{"compound": "ordered Mg₀.₅Zn₀.₅SnAs₂", "space_group": "I-4, no. 82", "system": "In on the Sn site (site 1 of 2), 1-in-10 replacement", "method": "MS2", "remark": "doubtful: it includes the strain energy of another functional's geometry", "substitution energy [eV]": 0.57}
{"compound": "ferrous pyrophosphate (Fe₂P₂O₇)", "space_group": "P2₁/c, no. 14", "system": "neutral Cu at an interstitial site, 44-site supercell", "method": "HSE06", "remark": "doubtful", "calculated max. energy gap near EF [eV]": 1.645}